Calculated properties

Compound  Symmetry  Method  Remark  Result
(0001) rhombohedral CsSc2PaS4 surface  R-3m  r²SCAN  -  E_surf 0.36 J/m^2
(100) monoclinic IrSiAsP surface  P2_1/c  r²SCAN  -  E_surf 1.29 J/m^2
Ta4W18AsP  P4mm  GGA-PBEsol  -  computed energy gap 0.00 eV
orthorhombic CdZn2F6  Pnma  HSE  -  computed direct band gap 5.56 eV; computed band gap in the presence of spin-orbit coupling 5.54 eV
Co3Ru3In2Al4  P4/mmm  r²SCAN  -  ΔE_f -0.37 eV atom⁻¹
MnAl2Si  P4/nmm  r²SCAN  -  ΔE_f -0.06 eV atom⁻¹
(10-11) trigonal B6O3N4 surface  P31m  r²SCAN  may be polar  E_surf 2.79 J/m^2
(221) monoclinic Bi6RhThO8(NO3)8 surface  Cm  r2SCAN+rVV10  perhaps lowered by a distortion  E_surf 0.34 J/m^2
cubic Cu3Al5As2Se6  I-43m  r2SCAN+rVV10  -  crystal density 4.54 g/cm^3; energy above the convex hull of competing phases 1 meV per atom; cohesive energy per atom 4.04 eV atom⁻¹
orthorhombic molybdic anhydride (MoO3)  P2_12_12_1  r2SCAN+U  -  rigidity modulus 38 GPa; Young's modulus (Y) 86 GPa
cubic Sr6Zn3Ga2Ge2Se16  I2_13  r2SCAN+rVV10  -  ΔE_f -1.34 eV atom⁻¹
tetragonal LiAl3P2Te2  P-4m2  r2SCAN+rVV10  -  crystal density 3.44 g/cm^3; energy above the convex hull of competing phases 44 meV per atom; cohesive energy per atom 3.85 eV atom⁻¹
Au2InGe3As  Pmma  r²SCAN  -  computed energy gap 0.00 eV
hexagonal Ir2Ge3  P6_3/mmc  r²SCAN  -  crystal density 11.93 g/cm^3; energy above the convex hull of competing phases 78 meV per atom; cohesive energy per atom 5.42 eV atom⁻¹; Fermi-level density of states 0.29 per eV per atom
(102) tetragonal MgGa2SnAs4 surface  I-42m  r2SCAN+rVV10  -  ionisation energy 5.19 eV
NdTaO4  P21  r²SCAN  -  crystal density 8.07 g/cm^3